Calculated properties

When the reaction OH* + H2S → SH* + H2O (surface group's replacement) on hydroxylated β-Ga2O3 substrate, (010) face, OH site density 5.8 nm^-2 (terminal) and 5.8 nm^-2 (bridging) (1.37 nm² cell) is calculated with HSE06-D3(BJ)//r2SCAN+rVV10 (remark: not checked against measurements), the precursor-state adsorption energy before reaction (negative = bound) is -0.59 eV, the energy change on going from the separated reactants to the separated products is -0.31 eV, the energy of reaction from isolated reactants to adsorbed products, before any product desorbs is -0.72 eV and the energy of desorption of the gaseous product is 0.41 eV.

When the etch step (*Ge)(*GeH)Ge(OH)2 + H2O(g) → (*Ge)Ge(OH)3 + *GeH2 (H2O breaking the Ge-Ge chain bond; once the site has reacted with 1 H2O) on Ge(110), with one H on each top Ge atom (1.36 nm² cell) is calculated with HSE06-D3(BJ)//r2SCAN+rVV10 with a ωB97M-V cluster correction (remark: not checked against measurements), the adsorption energy of the pre-reaction complex (negative if exothermic) is -0.44 eV and the reaction energy from separated reactants to product is 0.41 eV.

We ran r2SCAN+rVV10 on the etch step (*NH)SiF3 + HF(g) → *NH2 + SiF4(g) (HF breaking the last Si-N back bond) on α-cristobalite SiO2(101) slab terminated by 4.9 single Si–OH groups per nm² of surface (1.63 nm² cell) (remark: not checked against measurements; the reference surface relaxed to a lower form) and found that its adsorption energy of the pre-reaction complex (negative if exothermic) is -0.65 eV, its ΣE(isolated products) − ΣE(isolated reactants) is -0.40 eV, its ΔE_rxn (separated reactants → separated products, best site found) is -0.55 eV, its ΔE_rxn from isolated reactants to adsorbed products (before desorption) is -0.78 eV and its desorption energy E_des of the volatile product is 0.38 eV.

We ran HSE06-D3(BJ)//r2SCAN+rVV10 on the reaction Si-H* + Ge2H6 → Si-GeH3* + GeH4 (ligand exchange on a hydrogen-ended surface; GeH3 = germyl) on H:Si(100)-2×1 with both atoms of every dimer singly terminated (1.18 nm² cell) (remark: not checked against measurements) and found that its energy of adsorption of the unreacted species (exothermic taken as negative) is -0.54 eV, its final-state energy with the by-product desorbed, referenced to the isolated reactants is 1.12 eV, its overall reaction energy at the most favourable site found (isolated reactants → isolated products) is -0.27 eV, its E(adsorbed products before desorption) − E(separated reactants) is 0.87 eV and its volatile by-product desorption energy is 0.25 eV.

We ran ωB97M-V//r2SCAN+rVV10 on the ligand transfer F* + Hacac → acac* + HF, which hands acac to a top Ga atom (originally bonded to 3 N and 3 F) on GaN(0001) with 0.75 ML F (relative to top-layer Ga) (1.40 nm² cell) (remark: not checked against measurements; the polar slab has an unscreened field) and found that its adsorption energy of the unreacted molecule (negative = exothermic) is -3.01 eV.

We ran r2SCAN+rVV10 on the reaction ZnEt2 → ZnEt* + Et* (dissociative adsorption) on bare Cu2O(111) (1.24 nm² cell) (remark: not checked against measurements; includes a rearrangement of the surface; the reference surface relaxed to a lower form) and found that its energy of adsorption of the unreacted species (exothermic taken as negative) is -1.91 eV.

We ran HSE06-D3(BJ)//r2SCAN+rVV10 on the reaction CBr4(g) → CBr3* + Br* (dissociative adsorption; CBr3 goes to the Al atom and Br to the N atom) at two bonded surface atoms (bare Al and bare N) on clean AlN(10-10) surface (1.23 nm² cell) (remark: not checked against measurements) and found that its energy of adsorption of the unreacted species (exothermic taken as negative) is -1.42 eV.

When the etch step (*N)SiF3 + HCl(g) → *NH + SiClF3(g) (HCl breaking the last Si-N back bond; once the site has reacted with 2 HF) on (0001) face of beta-Si3N4 carrying 6.0 OH and 6.0 NH groups per square nanometer (1.50 nm² cell) is calculated with RPBE//r2SCAN+rVV10 (remark: not checked against measurements; a proton is already shared or passed in the adsorbed state; other bonds change too; the reference surface relaxed to a lower form; the surface is metastable, as it has a lower form), the adsorption energy of the pre-reaction complex (negative if exothermic) is -0.19 eV.

We ran r2SCAN+rVV10 on the reaction O-Hf(NEtMe)3* + H2O → O-Hf(NEtMe)2(OH)* + HNEtMe (co-reactant's ligand exchange; following O-H* + Hf(NEtMe)4 → O-Hf(NEtMe)3* + HNEtMe; the grafted Hf is bonded to two O of the surface) on amorphous InGaZnO4 surface bearing 6.9 OH groups per nm² (1.16 nm² cell) (remark: not checked against measurements; one patch of a glass that a learned potential made; the reference surface relaxed to a lower form) and found that its precursor-state adsorption energy before reaction (negative = bound) is -0.95 eV, its energy change on going from the separated reactants to the separated products is -0.29 eV, its reaction energy from separated reactants to separated products, best site found is -0.78 eV, its energy of reaction from isolated reactants to adsorbed products, before any product desorbs is -1.29 eV and its energy of desorption of the gaseous product is 1.00 eV.

We ran r2SCAN+rVV10 on the reaction Si2H6 → SiH3* + SiH3* (dissociative adsorption) on bare monoclinic HfO2(-111) (1.31 nm² cell) (remark: not checked against measurements) and found that its energy of adsorption of the unreacted species (exothermic taken as negative) is -1.09 eV and its reaction energy relative to the separated reactants is -1.48 eV.

We ran rev-vdW-DF2//r2SCAN+rVV10 on the etch step (*C)3SiH + H2O2(g) → (*C)2SiH(OH) + *C(OH) (H2O2 breaking the Si-C back bond) on 4H-SiC(0001), with one H on each top Si atom (0.98 nm² cell) (remark: not checked against measurements; on the hexagonally stacked one of this polytype's two terraces) and found that its adsorption energy of the pre-reaction complex (negative if exothermic) is -0.16 eV.

When the etch step (*Ge)2(*SiH)Ge• + C2F6(g) → (*Ge)2(*SiH)GeF + CF3(CF2)(g) (the dangling bond taking F from C2F6) on hydrogen-passivated Si0.5Ge0.5(100)-2×1 surface with a single H bonded to every dimer atom (1.22 nm² cell) is calculated with HSE06-D3(BJ)//r2SCAN+rVV10 with a ωB97M-V cluster correction (remark: not checked against measurements; one random arrangement of the alloy), the adsorption energy of the pre-reaction complex (negative if exothermic) is -0.20 eV, the ΣE(isolated products) − ΣE(isolated reactants) is 0.60 eV, the ΔE_rxn from isolated reactants to adsorbed products (before desorption) is 0.35 eV and the desorption energy E_des of the volatile product is 0.26 eV.